optB88-vdW//r2SCAN+rVV10 predicts that the reaction N-H* + Mo(NMe2)4 → N-Mo(NMe2)3* + HNMe2 (Mo(NMe2)4 = tetrakis(dimethylamido)molybdenum) at a full inhibitor layer of acetic acid (bound by AcOH + NH2* → C2H3O2* + NH3; 4.3 per nm²), less one molecule per cell, on a-Si₃N₄ slab terminated by NH₂ (4.3 nm⁻²) and NH (4.3 nm⁻²) (supercell area of 1.16 nm²) (remark: not checked against measurements; its edge-sharing tetrahedra may be unusually reactive; its electronic state is in doubt; one patch of a glass that a learned potential made; the slab has a lower form) has a reaction energy (from the separated reactants to the adsorbed products) of -0.35 eV.

PBEsol on rescaled r2SCAN geometries predicts that sulfur diffusing interstitially in W (space group Im3̄m) (remark: not checked against measurements; the barrier differs much at the rougher settings that chose the path) has a migration barrier for diffusion in three dimensions (without zero-point energy) of 0.26 eV and a migration barrier for diffusion in three dimensions (with zero-point energy from r2SCAN) of 0.24 eV.